First-principles data

1. a free-standing (-111) film of 6 cation layers cut from monoclinic (P21/c) ZrO2, bare, doped with 1 Zn for Zr and 1 O vacancy per 44 Å² cell, dopants in the second cation layer: r²SCAN+rVV10 (remark: not checked against measurements) average change in bond vectors upon doping, cation layer 1 counted from the surface near the dopants 0.86 Å, average change in bond vectors upon doping, cation layer 2 counted from the surface near the dopants 0.50 Å, average change in bond vectors upon doping, cation layer 3 counted from the surface near the dopants 0.20 Å, average change in bond vectors upon doping, cation layer 4 counted from the surface near the dopants 0.10 Å, average change in bond vectors upon doping, cation layer 5 counted from the surface near the dopants 0.06 Å, average change in bond vectors upon doping, cation layer 6 counted from the surface near the dopants 0.05 Å
2. Pca2_1 ZrO₂ (001) slab in vacuum (6 cation layers), P ∥ c, 1×2 supercell of area 53 Å², 2 OH⁻/H⁺ adsorbate pairs on the +/− polar faces, 1 Ba on Zr sites plus 1 V_O, dopants in the first cation layer at the − face: r²SCAN+rVV10 (remark: not checked against measurements; includes a lasting rearrangement of the host) mean bond-vector displacement upon doping in cation plane 1, counted from the positive polarization face 0.00 Å, mean bond-vector displacement upon doping in cation plane 2, counted from the positive polarization face 0.01 Å, mean bond-vector displacement upon doping in cation plane 3, counted from the positive polarization face 0.02 Å, mean bond-vector displacement upon doping in cation plane 4, counted from the positive polarization face 0.06 Å, mean bond-vector displacement upon doping in cation plane 5, counted from the positive polarization face 0.31 Å, mean bond-vector displacement upon doping in cation plane 6, counted from the positive polarization face 0.66 Å
3. freestanding (-111)-oriented monoclinic Hf₀.₅Zr₀.₅O₂ (P21/c) thin film with a thickness of 6 cation layers, Hf and Zr in alternate planes, with 2 H2O taken up on each face, doped with 1 La for Hf and 1 interstitial H per 44 Å² cell, dopants in the middle layers: r²SCAN+rVV10 (remark: not checked against measurements; sensitive to the arrangement of H) mean doping-induced bond-vector change in cation layer 1 from the face with the higher pre-doping vacuum level 0.08 Å, mean doping-induced bond-vector change in cation layer 2 from the face with the higher pre-doping vacuum level 0.15 Å, mean doping-induced bond-vector change in cation layer 3 from the face with the higher pre-doping vacuum level 0.26 Å, mean doping-induced bond-vector change in cation layer 4 from the face with the higher pre-doping vacuum level 0.08 Å, mean doping-induced bond-vector change in cation layer 5 from the face with the higher pre-doping vacuum level 0.03 Å, mean doping-induced bond-vector change in cation layer 6 from the face with the higher pre-doping vacuum level 0.02 Å
4. a free-standing (010) film of 6 cation layers cut from polar orthorhombic (Pca21) Hf0.5Zr0.5O2, polar axis c, Hf and Zr in alternate planes, 2×1 cell, bare, doped with 1 Sr for Hf and 1 O vacancy per 53 Å² cell, dopants in the second cation layer: r²SCAN+rVV10 (remark: not checked against measurements) average change in bond vectors upon doping, cation layer 1 counted from the surface near the dopants 0.63 Å, average change in bond vectors upon doping, cation layer 2 counted from the surface near the dopants 0.79 Å, average change in bond vectors upon doping, cation layer 3 counted from the surface near the dopants 0.47 Å, average change in bond vectors upon doping, cation layer 4 counted from the surface near the dopants 0.22 Å, average change in bond vectors upon doping, cation layer 5 counted from the surface near the dopants 0.07 Å, average change in bond vectors upon doping, cation layer 6 counted from the surface near the dopants 0.03 Å
5. a free-standing (-111) film of 6 cation layers cut from monoclinic (P21/c) HfO2, bare, doped with 2 Y for Hf and 1 O vacancy per 44 Å² cell, dopants in the middle layers: r²SCAN+rVV10 (remark: not checked against measurements) mean doping-induced bond-vector change in cation layer 1 from the surface, averaged over both faces 0.08 Å, mean doping-induced bond-vector change in cation layer 2 from the surface, averaged over both faces 0.12 Å, mean doping-induced bond-vector change in cation layer 3 from the surface, averaged over both faces 0.27 Å
6. isolated slab of 6 cation layers cut parallel to the (100) plane of β-Ga₂O₃ (space group C2/m), (hkl) relative to a 12.2 Å × 3.0 Å × 5.8 Å cell, 2 × 1 in-plane supercell, adsorbate-free, 1 Al on Ga sites per 35 Å² cell, dopants in the slab's central layers: r²SCAN+rVV10 (remark: not checked against measurements) mean doping-induced bond-vector change in cation layer 1 from the surface, averaged over both faces 0.00 Å, mean doping-induced bond-vector change in cation layer 2 from the surface, averaged over both faces 0.01 Å, mean doping-induced bond-vector change in cation layer 3 from the surface, averaged over both faces 0.03 Å
7. Pca2_1 ZrO₂ (001) slab in vacuum (6 cation layers), P ∥ c, 1×2 supercell of area 53 Å², 2 OH⁻/H⁺ adsorbate pairs on the +/− polar faces, 2 Sm on Zr sites plus 1 V_O, dopants in the first cation layer at the − face: r²SCAN+rVV10 (remark: not checked against measurements) mean bond-vector displacement upon doping in cation plane 1, counted from the positive polarization face 0.01 Å, mean bond-vector displacement upon doping in cation plane 2, counted from the positive polarization face 0.01 Å, mean bond-vector displacement upon doping in cation plane 3, counted from the positive polarization face 0.02 Å, mean bond-vector displacement upon doping in cation plane 4, counted from the positive polarization face 0.07 Å, mean bond-vector displacement upon doping in cation plane 5, counted from the positive polarization face 0.23 Å, mean bond-vector displacement upon doping in cation plane 6, counted from the positive polarization face 0.77 Å
8. freestanding (001)-oriented monoclinic Hf₀.₅Zr₀.₅O₂ (P21/c) thin film with a thickness of 6 cation layers, Hf and Zr in alternate planes, 2×1 cell, bare, doped with 1 Ti for Hf per 53 Å² cell, dopants in the second cation layer at the face with the lower vacuum level before doping: r²SCAN+rVV10 (remark: not checked against measurements) mean doping-induced bond-vector change in cation layer 1 from the face with the higher pre-doping vacuum level 0.00 Å, mean doping-induced bond-vector change in cation layer 2 from the face with the higher pre-doping vacuum level 0.00 Å, mean doping-induced bond-vector change in cation layer 3 from the face with the higher pre-doping vacuum level 0.01 Å, mean doping-induced bond-vector change in cation layer 4 from the face with the higher pre-doping vacuum level 0.04 Å, mean doping-induced bond-vector change in cation layer 5 from the face with the higher pre-doping vacuum level 0.14 Å, mean doping-induced bond-vector change in cation layer 6 from the face with the higher pre-doping vacuum level 0.11 Å